DFT results

Task: estimate the r²SCAN result for MgScSn (space group Pnma).
Answer: average Bader volume of Sc 14.3 Å³, average Bader volume of Mg 7.4 Å³ and average Bader volume of Sn 46.9 Å³